Computed values

HfZrO4 (space group Pc), Y–La defect pair (Y_Zr–La_Hf), polar orthorhombic phase, Hf and Zr in alternate (001) planes, charge -1, spin 1/2, about C1 symmetry, nucleus: Zr with 7 O at 2.04 to 2.22 Å, 3.19 Å from the atom with the most spin by DD-PBE0 on HSE06 geometries (remark: this charge is never the stable one; the defect's images may have set the spin's place) -> C_Q(⁹¹Zr) 19.0 MHz, spin-up minus spin-down electron count in the atom's Voronoi cell -0.006 electrons
monoclinic ZrO2 (space group P2_1/c), N–Al defect pair (N_O–Al_Zr), charge -1, spin 1/2, on the O site with 3 Zr at a mean 2.09 Å, about C1 symmetry, nucleus: Zr with 6 O at 2.05 to 2.31 Å and 1 N at 2.22 Å, 2.22 Å from the atom with the most spin by DD-PBE0 on HSE06 geometries (remark: this charge is never the stable one) -> C_Q(⁹¹Zr) -24.7 MHz, spin-up minus spin-down electron count in the atom's Voronoi cell -0.006 electrons